Computed values

When Al2CO (P-4m2, No. 115) is calculated with DFT-HSE06 (remark: doubtful: it includes the strain energy of another functional's geometry), the formation energy is -1.35 eV/atom.
We ran HSE06+D3(BJ) on Hf2SSe2Te (P3m1) (+1.5% uniaxial strain along [11-20], other dimensions held) and found that its calculated VBM–CBM gap is 0.00 eV.
We ran DFT-r2SCAN on LiIn4F5 (I4/m, No. 87) and found that its effective mass of electrons is 0.27 m₀.
We ran PET-MAD-S 1.6+D3(BJ) (machine-learned potential) on ordered BCl0.5Br2.5 (Pm, No. 6) (remark: without LO-TO splitting) and found that its highest Γ-point phonon frequency is 879 1/cm.